P6$_3$/mmc PtSn(10$\bar{1}$1) on a P4$_2$/mnm titanium dioxide (100) substrate by r2SCAN+rVV10 with HSE06 band edges (remark: this method failed a lab check: a barrier's change between two metals on one substrate) → n-type Schottky barrier 0.466 eV, p-type Schottky barrier 2.91 eV